1. tetragonal As1 Ga4 N1 P2 in P-4m2, S substitutional on P (S_P), 1-in-8 replacement: hybrid DFT (HSE06) calculated widest DOS gap near the Fermi level EF 0.939 eV, calculated HOMO-LUMO energy gap ΔEHL 0.000 eV
2. tetragonal Bi1 O2 Y2 in I4/mmm: hybrid DFT (HSE06) average DOS within approximately ±0.4 eV of the Fermi level 0.105 states/eV per atom